Calculated properties

According to r²SCAN, tetragonal MnCd3Se4 [No. 111] (on the lattice of MnHg3Se4) has a mean nearest-neighbor separation of 2.601 Å and a mean Cd-site bond distance (CN = 4) of 2.668 Å.
At the HSE06 level, rhombohedral SrPdCuZn [No. 160] shows a volume of 22 Å³ per atom.
At the r²SCAN level, HfFe5 [F-43m] (at 2.5 GPa) (remark: without LO-TO splitting) shows an ω_max(Γ) of 420 cm^-1.
At the r²SCAN level, orthorhombic BaSr3Co2Pd2N2 [No. 69] (-0.5% biaxial strain in the (010) plane) shows a unit-cell parameter a of 6.940 Å, a unit-cell edge length b of 10.83 Å, a lattice parameter c of 11.01 Å, a calculated density of 6.088 g/cm3, a mean nearest-neighbor separation of 2.430 Å and a shortest Ba nearest-neighbour distance of 2.817 Å.
According to HSE06, Rb2PoI6 [I4/m] has a calculated density of 4.453 g/cm3, a mean nearest-neighbor separation of 3.189 Å, a unit-cell parameter a of 8.279 Å, a lattice parameter c of 12.42 Å and an average distance from the I site to its first coordination shell of 2.997 Å.
At the HSE06 level, cubic LiTaOsSn [No. 216] shows a theoretical band-gap energy of 1.2 eV.
At the rVV10 level, MoO3-II [P21/m] (+4.5% biaxial strain in the (001) plane, other dimensions held) shows a strain energy of 32.71 meV per atom and a ⟨σ_∥⟩ (tension positive) of 7.531 GPa.
At the mTASK level, monoclinic RbFeSe2 [No. 15] (+1.6% biaxial strain in the (010) plane) shows a largest atomic spin magnetic moment of 3.797 μB. Measurements on unstrained RbFeSe2 (C2/c) find an ordered moment of 2.66 μB (for Fe, moment perpendicular to chain).
According to rev-vdW-DF2, tetragonal ZnSc2InN [No. 123] (on the lattice of MgSc2InN) has an electronic DOS in a window of about ±0.2 eV centered on the Fermi energy of 0.378 states/eV per atom.
At the optB86b-vdW level, Cu4Si [I4/m] shows an electronic DOS in a window of about ±0.4 eV centered on the Fermi energy of 0.261 states/eV per atom.
According to rMS-RPBEl, monoclinic Mg2ZnCd3Se3Te3 [No. 8] has an electron effective mass m* of 0.13 m_e.
According to rMS-RPBEl, trigonal Al2BP2As [No. 156] has a heat of formation of -0.3 eV/atom.
At the PBEsol+DMFT level, tetragonal Mn3PdAs [No. 115] shows a largest screened d-shell local moment in the paramagnetic phase of 3.588 μB and an instantaneous d-shell moment (maximum over sites) of 3.736 μB.
At the r²SCAN level, W3NbGeSi7 [P4mm] shows an intrinsic resistivity at 300 K of 21 μΩ cm.
According to MS-PBEl, monoclinic Lu2InSn3O6 [No. 12] (remark: doubtful: it includes the strain energy of another functional's geometry) has a heat of formation of -1.9 eV/atom.
According to PBEsol, CaHg2Zn2S5 [R3m] (remark: without LO-TO splitting) has an ω_max(Γ) of 356 cm^-1.